4H-silicon carbide, N<sub>C</sub>-V<sub>Si</sub> associate, 4H polytype, charge state -1, S = 1, at the hexagonal C and quasi-cubic Si sites, approximately Cs symmetry; DD-PBE0 on HSE06 geometries (remark: such values missed their lab check; not corrected for spin contamination); spin-spin contribution to the zero-field splitting D: 1814 MHz; magnitude of the zero-field splitting parameter E (spin-spin contribution only): 188 MHz
alpha-quartz silicon dioxide, Zr<sub>Si</sub>-O<sub>i</sub> associate, charge state +2, total spin 1, approximate point group C1; r²SCAN on HSE06 geometries (remark: such values missed their lab check; not corrected for spin contamination); spin-spin contribution to the zero-field splitting D: 56823 MHz; magnitude of the zero-field splitting parameter E (spin-spin contribution only): 245 MHz
diamond (carbon), F<sub>C</sub> defect, 0 charge state, S = 3/2, near-C3v symmetry; PBEsol on HSE06 geometries (remark: such values missed their lab check; a state with opposed spins is lower; not HSE06's ground state; not corrected for spin contamination); spin-spin contribution to the zero-field splitting D: 1933 MHz; magnitude of the zero-field splitting parameter E (spin-spin contribution only): 0.00 MHz